| compound | symmetry | system | method | remark | result |
|---|---|---|---|---|---|
| PtV2S6 | No. 12 | atomically thin sheet, 1 layer | PBEsol+DMFT | - | maximum PM-phase persistent d-shell moment 0.000 Bohr magnetons; max. d-shell μ_inst 1.749 Bohr magnetons; quasiparticle mass renormalisation 1.051 |
| rutile molybdenum(IV) oxide (1 1 0) | - | 6.9 Å film | HSE06 hybrid DFT | - | N(E) within ~0.2 eV of EF 0.334 states/eV per atom |
| Ba2Zn4InGe3 | P-4m2 | neutral Ge vacancy (4-fold site), 30-atom cell | BEEF-vdW | - | N(E) within ~0.4 eV of EF 0.324 states/eV per atom |
| Bi2Sb4Se3Te6 | Cm | - | HSE06+D3(BJ) | doubtful: it includes the strain energy of another functional's geometry | ΔHf -0.22 eV per atom |
| Sc3MnAl3Si2 (10-10) | No. 189 | 11.4 Å film | HSE06 hybrid DFT | not the ground state; doubtful: it includes the strain energy of another functional's geometry | E_surf 1.50 J/m² |
| RbLiWO4 | No. 82 | neutral Li vacancy, 28-atom cell | HSE06 hybrid DFT | - | calculated largest Eg near the Fermi energy 5.976 eV; calculated E_LUMO − E_HOMO 0.189 eV; total spin moment ms of the cell 1 Bohr magnetons; maximum spin magnetic moment on a single atom 0.145 Bohr magnetons |
| FeNiTi2O6 | No. 146 | - | AM05+U | - | maximum spin magnetic moment on a single atom 3.730 Bohr magnetons |
| MnFe3Co (1 0 0) | No. 44 | 3.6 Å film | HISS | doubtful | WF 3.56 eV |
| Si15C | No. 35 | neutral C self-interstitial, 32-atom cell | HSE06 hybrid DFT | - | calculated largest Eg near the Fermi energy 0.741 eV; calculated E_LUMO − E_HOMO 0.741 eV |
| Co3PtCu3 | R3m | (11-20) surface, 6.4 Å film | r2SCAN meta-GGA | - | N(E) within ~0.2 eV of EF 0.603 states/eV per atom; near-EF spin polarization -42.12 %; maximum spin magnetic moment on a single atom 2.132 Bohr magnetons |
| CoNi2Ga3 | No. 123 | - | r2SCAN meta-GGA | - | ΔHf -0.29 eV per atom |
| La4AlSn3 | No. 25 | neutral La vacancy (next to 7 Sn), 32-atom cell | r2SCAN meta-GGA | - | average outward displacement of the defect's nearest neighbors -0.006 Å; maximum host-atom displacement 0.098 Å |
| ScMoO4F (0 0 1) | No. 12 | 14.8 Å film | DFT (PBEsol) | - | E_surf 0.36 J/m² |
| Mg8In3 (1 0 0) | No. 12 | 9.6 Å film | r2SCAN meta-GGA | - | WF 3.72 eV |
| M-type GdTaO4 | C2/c | - | HSE06 hybrid DFT | - | calculated largest Eg near the Fermi energy 5.486 eV; calculated E_LUMO − E_HOMO 5.486 eV; maximum spin magnetic moment on a single atom 6.843 Bohr magnetons |
| MgHfZrPd | P4mm | (110) surface, 6.9 Å film | HSE06 hybrid DFT | - | calculated E_gap 0.00 eV |
| Ca5Mg | No. 123 | - | r2SCAN meta-GGA | - | ΔHf -0.02 eV per atom |
| double perovskite CaHe2ZrF6 | - | neutral Zr vacancy, 40-atom cell | PBEsol+SOC | - | total spin moment ms of the cell 3.999 Bohr magnetons; max. abs. orbital moment on a single atom 0.049 Bohr magnetons |
| MoCo2Al | P4/mmm | (110) surface, 9.5 Å film | DFT (PBEsol) | - | N(E) within ~0.2 eV of EF 0.892 states/eV per atom |
| NiIn2GeO6 | No. 146 | Al at the Ge position, 1 in 4 | r2SCAN meta-GGA | - | energy of substitution -2.22 eV |
| Pb3SeTe2 (0 1 0) | No. 59 | 6.4 Å film | r2SCAN meta-GGA | - | ionization potential (IP) 4.62 eV |
| Zr4RuN2 | No. 63 | F at the N position, 1 in 8 | HSE06 hybrid DFT | - | energy of substitution -0.20 eV |
| Ba2Sr3InGa5 | No. 187 | neutral Ga vacancy (3-fold site), 33-atom cell, from the pure elements | r2SCAN meta-GGA | - | E_f 1.40 eV |
| Cu6Zn6In | C2/m | neutral Cu vacancy (site 2 of 2), 26-atom cell | DFT (PBEsol) | - | N(E) within ~0.4 eV of EF 0.259 states/eV per atom |